{"formula": "amorphous InGaZnO4 (cooled at 270 K/ps)", "case": "Zn atom (bonded to 4 O; 2.00 Å from the defect) at an O vacancy (charge +2; the missing O was bonded to 2 In and 1 Zn; nearest metals Zn at 2.0 Å, In at 2.5 Å, In at 2.6 Å, Zn at 2.8 Å and Zn at 3.0 Å)", "xc": "HSE06 on r2SCAN geometries", "remark": "such values missed their lab check; a learned potential made the glass; includes a lasting rearrangement of the glass", "electric quadrupole interaction constant C_Q(⁶⁷Zn) [MHz]": 12.7}